DFT results

YMn2Ga5 (#139) / r2SCAN meta-GGA / elastic shear modulus: 60 GPa / modulus of elasticity in tension: 145 GPa
Hf3CuN (#63) / r2SCAN meta-GGA / elastic shear modulus: 93 GPa / modulus of elasticity in tension: 236 GPa
FeWO4 (#2) / r²SCAN+U / elastic shear modulus: 60 GPa / modulus of elasticity in tension: 159 GPa
PuIn5 (#65) / r2SCAN meta-GGA / elastic shear modulus: 17 GPa / modulus of elasticity in tension: 46 GPa
TiNb7 (#229) / r2SCAN meta-GGA / elastic shear modulus: 27 GPa / modulus of elasticity in tension: 77 GPa
NaBi2FeO6 (#4) / r²SCAN+U / elastic shear modulus: 56 GPa / modulus of elasticity in tension: 144 GPa
Ni2Cu3Ga8 (#166) / r2SCAN meta-GGA / elastic shear modulus: 59 GPa / modulus of elasticity in tension: 151 GPa
Mn6FeZnN2 (#123) / r2SCAN meta-GGA / elastic shear modulus: 85 GPa / modulus of elasticity in tension: 207 GPa